First-principles data

β-ZrSi (Cmcm)
functional: AM05
density of states within about 0.2 eV of the Fermi level: 0.275 states/eV per atom

La2Rh3Zn (R-3m)
functional: r2SCAN+SOC
density of states within about 0.2 eV of the Fermi level: 0.456 states/eV per atom

Mn2AlSi2 (P-3m1)
functional: HSE06
remark: not the ground state
density of states within about 0.2 eV of the Fermi level: 0.267 states/eV per atom
spin polarisation near the Fermi level: -36.33 %
elastic constant C11: 124.2 GPa
elastic constant C12: 113.7 GPa
elastic constant C13: 19.47 GPa
elastic constant C33: 348.7 GPa

Nb5Al (Cmmm)
functional: HSE06
density of states within about 0.2 eV of the Fermi level: 0.747 states/eV per atom

Ti2IrSi3 (P4/mmm)
functional: MS2
density of states within about 0.2 eV of the Fermi level: 0.492 states/eV per atom

MnRh4 (I4/m)
functional: r2SCAN
remark: not the ground state
density of states within about 0.2 eV of the Fermi level: 0.991 states/eV per atom
spin polarisation near the Fermi level: 24.79 %
largest spin moment on one atom: 3.872 μB

YNi (Pm-3m)
functional: r2SCAN+rVV10
density of states within about 0.2 eV of the Fermi level: 0.639 states/eV per atom
mean Fermi velocity: 6.466 10⁵ m/s
Drude plasma energy (mean over directions): 6.189 eV
resistivity times mean free path, ρλ (mean over directions): 8.420 10⁻¹⁶ Ω m²

AlNiP (P63/mmc)
functional: BLYP
density of states within about 0.2 eV of the Fermi level: 0.461 states/eV per atom

LaGeAl (P-6m2)
functional: WC
density of states within about 0.2 eV of the Fermi level: 0.214 states/eV per atom
mean Fermi velocity: 3.728 10⁵ m/s

Sc2CdGa (Fm-3m), on the lattice of Sc2ZnGa
functional: MS2
density of states within about 0.2 eV of the Fermi level: 0.714 states/eV per atom
mean Fermi velocity: 2.921 10⁵ m/s

LaRh2B2O (I4/mmm), +3% shear strain between [110] and [001]
functional: rev-vdW-DF2
density of states within about 0.2 eV of the Fermi level: 0.346 states/eV per atom
energy relative to the unstrained cell: 3.341 meV/atom
shear stress: 2.769 GPa

MgAuCuSn (F-43m), on the lattice of MgNiCuSn
functional: PBEsol
density of states within about 0.2 eV of the Fermi level: 0.235 states/eV per atom
mean Fermi velocity: 10.18 10⁵ m/s
Drude plasma energy (mean over directions): 6.763 eV
resistivity times mean free path, ρλ (mean over directions): 12.26 10⁻¹⁶ Ω m²